Calculated properties

## WCo (Pmma, No. 51), biaxial ε_∥ = +0.75%, (001) plane
DFT-HSE06 results
lowest Γ-point phonon frequency excluding acoustic modes (imaginary reported as negative): 57.04 cm-1

## MoIrGe (F-43m, No. 216)
DFT-HSE06 results
lowest Γ-point phonon frequency excluding acoustic modes (imaginary reported as negative): 206.5 cm-1

## In3Ga5Se5S3 (P3m1, No. 156), biaxial ε_∥ = -0.75%, (0001) plane
r²SCAN+D3(BJ) results
lowest Γ-point phonon frequency excluding acoustic modes (imaginary reported as negative): 12.48 cm-1

## Nb2Fe (P-3m1, No. 164)
HSE12s results
remark: doubtful: a missing or small moment may come from starting with too little spin, or none
lowest Γ-point phonon frequency excluding acoustic modes (imaginary reported as negative): 186.3 cm-1